First-principles data

amorphous Al<sub>2</sub>O<sub>3</sub> with 7.2 OH per 100 Å² of surface, reaction Mo(CO)6 → Mo(CO)5* + CO at a full inhibitor layer of 1,2,4-triazole (bound by triazole + OH* → C2H2N3* + H2O; 2.7 per nm²), less one molecule per cell,, 1.11 nm² supercell by HSE06-D3(BJ)//r2SCAN+rVV10 (remark: not checked against measurements; one patch of a glass that a learned potential made; the slab has a lower form) => energy of the transition state with respect to the separated reactants 0.65 eV, energy barrier with respect to the adsorbed state 1.31 eV, reaction energy from the separated reactants to the adsorbed products 0.02 eV, reaction energy from the separated reactants to the separated products 0.33 eV
Os2Al3 in I4/mmm, randomly placed Os vacancies, 6.0 per 100 lattice sites, or 15% of the Os sites by PBEsol => ρ 9.93 g cm⁻³, volumetric strain with respect to the ideal crystal with an equal number of sites (error bar of at least 0.5 percentage points) -0.8 %
clean Mo(110), one impact of a neutral 25 eV Ar atom, incident along the normal, on a line that passes 0.87 Å from Mo at the top and 0.84 Å from Mo 2.1 Å below the top, slab at 0 K, at the moment of the greatest force on the projectile by r2SCAN molecular dynamics (remark: one trajectory, not a mean) => force acting on the projectile 48.0 eV/Å, separation between the projectile and its nearest Mo neighbour 1.60 Å, projectile depth below the topmost host atom (negative if above) -1.19 Å, E<sub>k</sub>(projectile) 7.44 eV
interstitial H in non-crystalline In-Zn oxide of metal ratio In:Zn = 1:5, defect charge -1, OH group bound through O to two Zn (2.04, 2.14 Å) and one In (2.14 Å), next-nearest O at 1.58 Å from H by r2SCAN (remark: a learned potential made the glass; this method's wavenumbers just missed their lab check) => O-H stretching vibration wavenumber without anharmonic correction 2686 cm⁻¹, O-H bond length 1.017 Å, Bader charge of H 0.61 e
Zn<sub>2</sub>SiO<sub>4</sub> glass, reaction Si-O + H2O → Si-OH + H-O of one molecule with one Si-O bond, mean of representative bonds, n = 3 by PBE0-D3(BJ) on r2SCAN+rVV10 geometries (remark: barely checked against measurements; a learned potential made the glass; probably about 0.2 eV too low, to judge by coupled cluster on molecules; the search is unsure in glasses with a metal; at some sites the attacked bond doesn't fully break; at some sites it includes a lasting rearrangement of the glass) => relative TS energy ΔE<sub>TS</sub> (w.r.t. the gas-phase reactant and guest-free glass) 1.32 eV
amorphous In-Ga-Zn-O (In:Ga:Zn = 2:1:1), O atom (bonded to 3 In; 3.85 Å from the defect) at interstitial H (charge -1; as a hydroxyl; nearest metals Zn at 2.5 Å, Zn at 2.6 Å, Ga at 2.7 Å, In at 2.8 Å and Ga at 3.0 Å) by r2SCAN (remark: such values missed their lab check; a learned potential made the glass; the structure isn't a minimum in HSE06; metals trap two of the electrons, and in HSE06 such forms are almost never as stable as charge +1; includes a lasting rearrangement of the glass) => ¹⁷O QCC (C_Q) 5.72 MHz, η<sub>Q</sub> 0.38
freestanding ZrO<sub>2</sub> membrane with (100) faces and 6 cation layers, derived from the antipolar orthorhombic Pbca polymorph, Miller indices referred to a 10.1 × 5.3 × 5.1 Å cell, 3 H<sub>2</sub>O adsorbed per 27 Å² surface cell on each side by one-shot HSE06 on r2SCAN+rVV10 orbitals and geometries (remark: not checked against measurements; some molecules are loosely bound and turn easily; sensitive to the arrangement of H; the k-mesh can miss a band edge) => EA (bulk band edge, mean of both faces) 1.67 eV
cyclo[CCCH<sub>2</sub>CH<sub>2</sub>CH(O)CH]* → CCH<sub>2</sub>CH<sub>2</sub>CH(O)CHC* on Ru(0001) by rev-vdW-DF2 (remark: this method missed its lab check) => forward barrier E<sub>a</sub>,fwd, referenced to the adsorbed reactant 0.36 eV
clean Cu(100), ordered monolayer of the alkyne C10H18 (R-C≡CH → RCC* + ½ H2, R = octyl), 5.26 molecules/nm², 2 per cell by BEEF-vdW on rev-vdW-DF2 geometries (remark: not checked against measurements) => ΔE<sub>rxn</sub> per molecule (vs uncoated surface + gas, negative if favourable) -1.04 eV, WF of the uncoated surface 4.74 eV
the reaction Rh(CH3C(O)CC(CH3)O)(acac)2* → Rh(acac)2* + CH3C(O)CC(CH3)O* on Al/Rh-terminated RhAl(110), acac: acetylacetonate by harmonic transition-state theory on r2SCAN+rVV10//rev-vdW-DF2 (remark: the same calculation in rev-vdW-DF2 missed its lab check on barriers; the surface itself rearranges; close to its periodic image, so may depend on the cell's size; the barrier may be too low, as DFT didn't follow the whole path; the barrier may be far too high, as the path may not begin at the reactant's lowest pose; the saddle is mainly another motion than the bond's breaking) => log10 k<sub>f</sub>(200 °C) in s⁻¹ 4.0, log10 k<sub>f</sub>(300 °C) in s⁻¹ 6.3, log10 k<sub>f</sub>(400 °C) in s⁻¹ 7.9
an adlayer of Me-amd on Ni/Si-terminated NiSi(010) (axes b < a < c), 1.16 nm² cell, Me-amd: N,N'-dimethylacetamidinate by r2SCAN+rVV10//rev-vdW-DF2 (remark: not checked against measurements) => Ē_f per adsorbate (θ = 0.9 nm⁻², zero of energy: CH<sub>4</sub>(g), NH<sub>3</sub>(g), H<sub>2</sub>(g)) 2.44 eV, Ē_f per adsorbate (θ = 1.7 nm⁻², zero of energy: CH<sub>4</sub>(g), NH<sub>3</sub>(g), H<sub>2</sub>(g)) 2.60 eV, Ē_f per adsorbate (θ = 2.6 nm⁻², zero of energy: CH<sub>4</sub>(g), NH<sub>3</sub>(g), H<sub>2</sub>(g)) 2.75 eV, Ē_f per adsorbate (θ = 3.5 nm⁻², zero of energy: CH<sub>4</sub>(g), NH<sub>3</sub>(g), H<sub>2</sub>(g)) 3.12 eV
HfO2 in Pca21, Si on Hf's site next to a vacancy of O, in its lowest form at each charge by DD-r2SCAN (remark: not checked against measurements) => minimum principal component of the elastic dipole tensor, charge state +2, Fermi level at the valence band maximum (positive for expansion) -12.9 eV, intermediate principal double-force moment of the defect (elastic dipole, positive = expansive), charge +2, Fermi level at the top of the valence band -4.2 eV, maximum principal elastic dipole, charge +2, E<sub>F</sub> − E<sub>VBM</sub> = 0 (positive for expansion) 3.9 eV
gas-phase reaction HfCpCl3 + Si(OSiH3)3 → HfCpCl2 + SiCl(OSiH3)3, second reactant: a molecular model of an E′ centre, which is a threefold Si with an unpaired electron; surface modeled: silica by CCSD(T)//ωB97X-D3(BJ) (remark: not checked against measurements; strong spin-orbit coupling is left out) => enthalpy of reaction at 298 K -12.2 kJ/mol
reaction Al(N(CH3)2)2(iPr-amd)* → Al(N(CH3)2)(iPr-amd)* + N(CH3)2* on Al-terminated θ-CuAl2(001), iPr-amd: N,N'-diisopropylacetamidinate by rev-vdW-DF2 (remark: this method puts whole depositions too far uphill) => reaction energy with each species adsorbed separately -0.14 eV
the gas-phase dissociation InF2I → InFI + F by PBE0-D3(BJ)//ωB97X-D3(BJ) (remark: not checked against measurements) => bond strength (BDE, 0 K) 4.24 eV
clean Ir(111), Si atom (in SiH; bonded to H, and to 3 Ir of the surface) of reacted SiH2I2 (split into SiH (on Ir), H (on Ir) and 2 × I (on Ir)), adsorbate coverage of 0.98 per nm² by r2SCAN on r2SCAN+rVV10 geometries (remark: other products may be lower) => Q<sub>Bader</sub> of Si (ground state) 1.93 e, atoms-in-molecules (AIM) charge on Si with the core vacancy present and its charge counted 0.56 e, adsorbate's uptake of Bader electrons in response to core ionisation (overstates the charge transfer) 2.06